Simulation summary

CdZn3Al8S16 in R3m by r²SCAN + spin-orbit coupling → SOC-induced valence-band spin splitting 0.00 meV, conduction band spin-splitting energy 0.00 meV
Pd2P2O7 in C2/m by r²SCAN + spin-orbit coupling → SOC-induced valence-band spin splitting 0.00 meV, k-linear spin-splitting coefficient of the valence band 0.00 eV Å, conduction band spin-splitting energy 0.00 meV, conduction band spin splitting parameter α_c 0.00 eV Å
YWN3 in C2/c by r²SCAN + spin-orbit coupling → SOC-induced valence-band spin splitting 0.00 meV, k-linear spin-splitting coefficient of the valence band 0.00 eV Å, conduction band spin-splitting energy 0.00 meV, conduction band spin splitting parameter α_c 0.00 eV Å
CsLiCu2Cl4 in I222 by r²SCAN + spin-orbit coupling → SOC-induced valence-band spin splitting 0.00 meV, conduction band spin-splitting energy 0.00 meV
C14H11N3O5 in P-1 by r²SCAN + spin-orbit coupling → SOC-induced valence-band spin splitting 0.00 meV, k-linear spin-splitting coefficient of the valence band 0.00 eV Å, conduction band spin-splitting energy 0.00 meV, conduction band spin splitting parameter α_c 0.00 eV Å
Si(PO4)(OH) in C2/c by r²SCAN + spin-orbit coupling → SOC-induced valence-band spin splitting 0.00 meV, k-linear spin-splitting coefficient of the valence band 0.00 eV Å, conduction band spin-splitting energy 0.00 meV, conduction band spin splitting parameter α_c 0.00 eV Å
BaSrZnSe3 in Pnma by r²SCAN + spin-orbit coupling → SOC-induced valence-band spin splitting 0.00 meV, k-linear spin-splitting coefficient of the valence band 0.00 eV Å, conduction band spin-splitting energy 0.00 meV, conduction band spin splitting parameter α_c 0.00 eV Å
LiCaAlH6 in P-31c by r²SCAN + spin-orbit coupling → SOC-induced valence-band spin splitting 0.00 meV, k-linear spin-splitting coefficient of the valence band 0.00 eV Å, conduction band spin-splitting energy 0.00 meV, conduction band spin splitting parameter α_c 0.00 eV Å